DFT-LDA predicts that CaCdO2 [P4/mmm] (remark: doubtful: it includes the strain energy of another functional's geometry) has an enthalpy of mixing ΔH<sub>mix</sub> from the Fm-3m end members CdO and CaO of -18.89 meV atom⁻¹.